crystal, symmetry, case, method, remark, result
Cl interstitial defect in amorphous InGaZnO4, -, "where the charge -1 state is a chloride ion with Cl bound to one Zn at 2.35 Å and one In at 2.49 Å, Fermi energy at the conduction band edge, relative to half a Cl2 molecule", HSE, a learned potential made the glass; not checked against measurements; one site in one model, formation energy of the defect in the -1 charge state -1.02 eV
lone manganese adatom on monolayer MoS2, -, -, r²SCAN+rVV10, this method missed its lab check on barriers; functionals disagree on its spin, adatom migration barrier for hopping in the most favourable direction 0.216 eV
amorphous oxide with a metal composition of In:Ga:Zn = 1:3:2, -, "Zn atom (bonded to 4 O at 1.94 to 2.04 Å), defect-free quenched configuration #5", r²SCAN, such values missed their lab check; a learned potential made the glass, nuclear quadrupole coupling constant C_Q of ⁶⁷Zn 31.6 MHz; asymmetry parameter η of the electric field gradient tensor 0.47
monoclinic ZrO2, P21/c, "vacancy of O, on the O site with 3 Zr neighbours at a mean 2.09 Å, net spin 0 μB at charge +2 and 1 μB at charge +1", r²SCAN, "such barriers missed their lab check, and real ones can be far lower", Marcus barrier for electron capture in charge state +2 0.01 eV